## Al2Mn2Ge (101) (C2/m, No. 12)
r2SCAN results
vacuum work function: 4.36 eV

## CuMg2Li2 (0001) (R-3m, No. 166)
LDA results
vacuum work function: 2.72 eV

## Ru5MnSc6 (011) (Immm, No. 71)
r2SCAN results
vacuum work function: 3.40 eV

## Rh2ScSi (131) (Cmcm, No. 63)
r2SCAN results
vacuum work function: 4.17 eV

## MgIr4B4 (P42/n), (100) surface
r2SCAN results
vacuum work function: 4.49 eV

## CdZr3N (111) (Pm-3m, No. 221)
r2SCAN results
vacuum work function: 4.27 eV

## CuCoZr (301) (Imma, No. 74)
r2SCAN results
vacuum work function: 3.82 eV

## V2RuGe (F-43m), (210) surface
r2SCAN results
vacuum work function: 4.04 eV